Formula & Symmetry & System & Theory & Remark & Result \\
\hline
Nb3WO8 & Pm-3m & +2.4% uniaxial strain along [111] & HSE06 & - & lowest zone-center optical phonon frequency (negative if imaginary) -495.4 cm-1 \\
Ga3PAsSb & Imm2 & - & PBEsol & - & aggregate shear-wave velocity V_S 2.802 km/s; Debye temperature from elastic constants 322.9 K \\
PbFCl-type BaFCl & - & - & r2SCAN+D4 & without LO-TO splitting & highest phonon wavenumber at q = 0 (without LO–TO splitting) 287 cm-1 \\
Ga3Al2As4Sb & R3m & on the lattice of Ga3Al2P4Sb & HSE06 & - & calculated bandgap 0.89 eV \\
HfRhPtAl & I-4m2 & - & PBEsol & - & lowest zone-center optical phonon frequency (negative if imaginary) 109.5 cm-1 \\
ZrRu2Sb & P4/mmm & - & MS2 & - & DOS near E_F (about ±0.2 eV) 0.369 states/eV per atom; ⟨v_F⟩ 4.383 10⁵ m/s \\
MgCdSi2P4 & I-4 & - & PET-OMAD-S (machine-learned potential) & - & formation energy -0.31 eV per atom \\
Ag3AlIn2Te6 & C2 & - & r2SCAN & - & electron effective mass m* 0.08 m₀ \\
Cs3KAuI2Cl & Pm & - & DD-r2SCANH & - & calculated bandgap 5.29 eV \\
BeTe & F-43m & -1% uniaxial strain along [001] & vdW-DF3-opt2 & - & E_strain 0.692 meV atom⁻¹; σ (uniaxial, tension positive) -0.775 GPa \\
Ge3Ga3Sb3Se2S & P31m & - & r2SCAN+D3(BJ) & - & formation energy -0.28 eV per atom \\
YTeH & P-6m2 & -1.2% uniaxial strain along [0001] & r2SCAN & - & E_strain 1.259 meV atom⁻¹; σ (uniaxial, tension positive) -1.647 GPa \\
W2N & R-3m & at 8 GPa & WC & - & lowest zone-center optical phonon frequency (negative if imaginary) 102.5 cm-1 \\
SrCaAu2Sn2 & P-3m1 & - & PBEsol & - & elastic stiffness c33 71.75 GPa; elastic stiffness c44 26.99 GPa; direction-averaged Drude plasma frequency 3.722 eV; ħω_p,ab 3.858 eV; c-axis unscreened plasma energy 3.432 eV; product of resistivity and electron mean free path, averaged over directions 24.67 10⁻¹⁶ Ω m² \\
Al5P3As2 & R3m & -1.2% biaxial strain parallel to (0001) & r2SCAN & - & average volume per atom 21.0 A^3/atom \\
NiAl5 & P-3m1 & - & OFR2 & - & average volume per atom 14.6 A^3/atom \\